First-principles data

With rev-vdW-DF2, we obtain for rhombohedral LiGaTe2 in #160 a formation energy of -0.5 eV per atom.
With DFT-PBEsol, we obtain for tetragonal Sn2HfTiO6 in #107 (in the Pb2HfTiO6 lattice) a lowest optical phonon at the zone centre (negative if imaginary) of -92.39 cm⁻¹, a mean electronic relative permittivity of 7.149 and a long-wavelength refractive index (mean over directions) of 2.674.
Calculations on orthorhombic FePtNi2 in #47 (+1.2% biaxial strain parallel to (001)) with AM05 yield a net magnetic moment of 1.1 μB per atom.
With PBE+U, we obtain for monoclinic Ba2MnZn2F10 in #12 a largest spin moment on one atom of 4.670 μB.
Calculations on K5ClBr4 in I4/mmm with PBEsol+D3 yield a lowest optical phonon at the zone centre (negative if imaginary) of 24.01 cm⁻¹.
With GLLB-SC, we obtain for orthorhombic Tl5RbCl5Br in #47 (remark: doubtful) a hole mass (harmonic mean over directions) of 0.573 m_e.
Calculations on a 2D sheet of HfZrSiGeTe8 (uniaxial strain εxx = -1%, x ∥ shortest lattice vector) with DFT-r2SCAN yield a hole mass (harmonic mean over directions) of 0.231 m_e, an energy relative to the unstrained cell of 0.850 meV/atom and a uniaxial stress, positive in tension of -0.749 N/m.
Calculations on a 2D sheet of GaS with RPBE yield an ionization potential of 6.2 eV.
Calculations on orthorhombic GeSi8C in #44 with GFN1-xTB (tight binding) yield a bulk modulus of 101 GPa.
Calculations on Co3Ni4Ag in P2/m with revTPSS yield a net magnetic moment of 1.0 μB per atom.
With DFT-PBE, we obtain for Au in Im-3m a density of states within about 0.2 eV of the Fermi level of 0.294 states/eV per atom, a mean Fermi velocity of 13.69 10⁵ m/s, an elastic constant C11 of 134.1 GPa, an elastic constant C12 of 143.8 GPa and an elastic constant C44 of 55.90 GPa.
With DFT-PBEsol, we obtain for rhombohedral Rb2SeCl3I3 in #160 (external pressure of 6 GPa) a volume of 27 Å³ per atom.
Calculations on monoclinic TaSi3C2Ge2 in #8 with MACE-MPA-0 (machine-learned potential) yield a volume of 14 Å³ per atom.
With DFT-PBEsol, we obtain for rhombohedral NiMgTi2O6 in #146 a volume of 10 Å³ per atom.
With DFT-PBEsol, we obtain for Zn2SSe in P3m1 (-1.2% biaxial strain in the (0001) plane) a mean electron effective mass of 0.14 electron masses.
Calculations on orthorhombic MnCoPdNi in #47 (-2% biaxial strain parallel to (100)) with DFT-PBE yield a lattice constant a of 3.783 Å, a lattice constant b of 3.641 Å, a lattice constant c of 3.643 Å, a density of 9.234 g/cm³, a mean distance to the nearest neighbour of 2.575 Å and a shortest distance from Mn to its first shell of neighbours of 2.575 Å.